Task: estimate the r2SCAN on r2SCAN+rVV10 geometries result for a surface N atom (bonded to H and Si, and to C of the adsorbate; 0.5 Å below the adsorbate-free surface's top heavy atom) beside reacted 3-hexyne (inserted into a surface Si-N bond) on amorphous Si₃N₄ surface with 4.3 NH₂ and 4.3 NH groups per nm² (adsorbate coverage of 0.86 per nm²) (remark: one small patch, and a learned potential made the glass; the surface is metastable, as it has a lower form; other products may be lower).
Answer: Bader charge of N (ground state) -1.65 e and Bader charge of N (with the core hole, counting its charge) -1.41 e